Simulation summary

formula & symmetry & theory & result \\
\hline
CrRbF$_6$ & No. 148 & DFT-HSE06 & calculated band gap 2.83 eV \\
Ru$_3$Mg$_3$Ge$_2$Si & No. 189 & DFT-r2SCAN & real relative permittivity (n² − k²) at 633 nm 8.0; imaginary part of the relative permittivity at 633 nm 18 \\
Sn$_2$SrRa$_3$O$_6$ & No. 164 & r2SCAN + SOC & valence-band spin splitting 0.00 meV; spin-splitting parameter α of the valence band 0.00 eV Å; energy separation of the spin-split conduction bands 0.00 meV; SOC-induced spin-splitting parameter α (conduction band) 0.00 eV Å \\
Rh$_3$Sc$_2$O$_8$ & No. 12 & DFT-r2SCAN & main component V$_{zz}$ of the EFG tensor at Sc -3.69 ×10²¹ V/m²; η of the EFG at Sc 0.31; Sc quadrupolar coupling constant C$_Q$ (absolute value) 19.6 MHz; highest NQR transition frequency for Sc 4.16 MHz \\
KTlReCl6 & P-31c & r2SCAN+rVV10 shifted to the HSE06 gap & direct absorption edge (α = 1 μm⁻¹) 3.02 eV; calculated offset of the absorption onset above the band gap 0.06 eV; direct absorption edge (α = 10 μm⁻¹) 3.17 eV; α$_{direct}$ at λ = 589 nm 0.00 per μm; ideal PCE at 0.5 μm absorber thickness (direct transitions only) 2.9 % \\
Au$_5$Sb$_4$ & No. 87 & r2SCAN+rVV10 & CIE L* 87; colour parameter a* 0.00; CIE b* 4; chroma (C*$_{ab}$) 4 \\
CoAgAl2 & P4/mmm & DFT-r2SCAN & unscreened Drude plasma frequency ħω_p 5.72 eV; lowest principal unscreened plasma frequency 4.62 eV; first (lowest) plasmon energy 16.83 eV; total solar absorptance of an opaque surface 43 %; VLT (10 nm film) 29 %; hyperbolic bandwidth 0.00 eV \\
Cr$_2$Cs$_3$Cl$_7$ & No. 139 & r2SCAN+U+rVV10 & calculated width of the forbidden gap in the insulating spin sub-band 5.57 eV \\